First-principles data

WC predicts that monoclinic AcAgKScSe4 (P2/m, monoclinic) (remark: doubtful: it includes the strain energy of another functional's geometry) has an excess enthalpy over a mechanical mixture of P2/m K2AcScSe4 and P2/m Ag2AcScSe4 of 3.083 meV atom⁻¹.